Relaxed structures from a DFT study of Sc on Ga's site next to Si on Ga's site in GaN (P63mc)

They can include metastable forms, forms that only their symmetry keeps from distorting, and reference structures, such as a clean host or a free molecule. Many lattices were held, and may come from another functional. Learned potentials proposed many of the starting structures, and made any amorphous part.

A supercell with the defect (76 Ga, 78 N, 1 Sc and 1 Si atoms, charge +1), relaxed in r2SCAN:
156
Lattice="11.1438 -2.7574 5.1846 -1.592 -8.2721 10.3692 6.3679 -5.5148 -10.3692" pbc="T T T"
N 7.954 -6.434 -8.416
Ga 6.369 -7.365 -7.765
N 4.786 -4.587 -5.854
N 6.374 -7.358 -5.812
N 12.76 -7.355 -5.824
N 9.56 -7.348 -5.828
Ga 6.365 -9.193 -5.16
Ga 4.778 -6.428 -5.196
Ga 7.967 -6.426 -5.197
Ga 11.153 -6.434 -5.185
N 6.354 -9.195 -3.171
N 9.561 -9.186 -3.241
N 12.74 -9.192 -3.231
N 15.924 -9.198 -3.227
N 4.766 -6.42 -3.246
N 7.969 -6.423 -3.248
N 11.148 -6.433 -3.233
N 3.181 -3.67 -3.238
N 6.367 -3.677 -3.234
Ga 4.743 -10.149 -2.615
Ga 7.991 -10.122 -2.608
Ga 11.149 -10.109 -2.592
Ga 14.325 -10.115 -2.588
Ga 12.733 -7.356 -2.592
Ga 15.909 -7.36 -2.616
Ga 6.367 -7.31 -2.613
Ga 9.553 -7.349 -2.597
Ga 4.77 -4.584 -2.593
Ga 7.962 -4.589 -2.591
N 8.052 -10.157 -0.669
N 6.365 -7.239 -0.674
N 6.219 -12.789 -0.589
N 4.665 -10.337 -0.623
N 11.169 -10.112 -0.64
N 14.336 -10.111 -0.638
N 3.205 -7.384 -0.638
N 9.552 -7.35 -0.641
N 12.741 -7.353 -0.64
N 4.757 -4.562 -0.641
N 7.97 -4.57 -0.639
N 11.144 -4.592 -0.634
N 3.16 -1.807 -0.639
Sc 6.355 -9.196 -0.058
Si 4.739 -11.977 -0.011
Ga 7.961 -11.953 0.005
Ga 11.133 -11.95 -0.006
Ga 14.322 -11.949 -0.002
Ga 9.59 -9.191 0
Ga 12.749 -9.19 0.003
Ga 4.766 -6.394 0.001
Ga 7.973 -6.4 -0.001
Ga 11.148 -6.433 -0.002
Ga 14.33 -6.432 -0.007
Ga 3.167 -3.657 0.005
Ga 6.367 -3.671 -0.001
Ga 1.564 -0.918 0.009
N 4.766 -11.955 1.779
N 7.953 -11.949 1.949
N 11.135 -11.949 1.948
N 9.554 -14.709 1.954
N 14.322 -11.954 1.96
N 3.178 -9.197 1.95
N 6.37 -9.191 2.007
N 9.556 -9.191 1.953
N 12.74 -9.194 1.957
N 1.595 -6.435 1.953
N 4.774 -6.43 1.953
N 7.962 -6.43 1.954
N 11.145 -6.435 1.952
N 3.177 -3.673 1.957
N 6.367 -3.678 1.953
N 9.553 -3.671 1.967
Ga 6.366 -12.87 2.565
Ga 9.55 -12.871 2.591
Ga 12.721 -12.867 2.587
Ga 4.768 -10.109 2.58
Ga 7.972 -10.109 2.608
Ga 11.147 -10.111 2.593
Ga 14.332 -10.11 2.588
Ga 3.184 -7.351 2.593
Ga 9.553 -7.352 2.593
Ga 12.738 -7.354 2.59
Ga 6.369 -7.339 2.607
Ga 1.589 -4.598 2.602
Ga 4.772 -4.591 2.592
Ga 7.958 -4.594 2.593
Ga 11.142 -4.603 2.592
Ga 3.186 -1.837 2.592
Ga 6.368 -1.843 2.591
N 6.354 -12.858 4.512
N 9.543 -12.871 4.541
N 12.708 -12.875 4.54
N 1.589 -10.107 4.547
N 4.771 -10.125 4.524
N 11.148 -10.111 4.547
N 3.186 -7.354 4.546
N 9.552 -7.353 4.546
N 12.74 -7.361 4.544
N 4.78 -4.593 4.545
N 7.971 -4.581 4.548
N 11.143 -4.606 4.545
N 14.441 -15.59 4.598
N 7.967 -10.112 4.553
N 6.369 -7.342 4.555
N 1.588 -4.596 4.562
Ga 12.739 -14.698 5.19
Ga 7.953 -11.951 5.178
Ga 14.283 -11.978 5.191
Ga 4.775 -11.95 5.189
Ga 11.125 -11.947 5.186
Ga 3.184 -9.194 5.18
Ga 6.367 -9.19 5.17
Ga 9.556 -9.19 5.191
Ga 12.744 -9.2 5.185
Ga 1.589 -6.441 5.185
Ga 4.774 -6.431 5.189
Ga 7.964 -6.431 5.19
Ga 11.147 -6.449 5.188
Ga 3.189 -3.672 5.179
Ga 6.37 -3.679 5.189
Ga 9.565 -3.697 5.198
N 12.737 -14.705 7.134
N 7.958 -11.949 7.13
N 11.14 -11.95 7.137
N 3.184 -9.196 7.133
N 6.363 -9.192 7.127
N 9.553 -9.189 7.143
N 1.578 -6.448 7.146
N 4.769 -6.434 7.143
N 7.959 -6.435 7.143
N 11.145 -6.437 7.141
Ga 9.547 -12.866 7.778
Ga 12.724 -12.866 7.784
Ga 1.591 -10.106 7.773
Ga 4.777 -10.109 7.776
Ga 7.955 -10.11 7.766
Ga 11.145 -10.112 7.773
Ga 3.181 -7.361 7.774
Ga 6.364 -7.357 7.775
Ga 9.552 -7.352 7.782
Ga -0.023 -7.345 7.769
N 4.774 -10.106 9.731
N 7.957 -10.105 9.722
N 11.145 -10.112 9.726
N 3.161 -7.369 9.729
N 6.36 -7.355 9.733
N 9.553 -7.348 9.74
Ga 9.551 -9.194 10.344
Ga 7.966 -11.935 10.372
Ga 11.142 -11.946 10.374
Ga 3.182 -9.198 10.373
Ga 6.368 -9.192 10.37
N 11.139 -11.939 12.337
N 6.376 -9.198 12.336
N 9.544 -9.205 12.295
Ga 7.969 -10.111 12.957
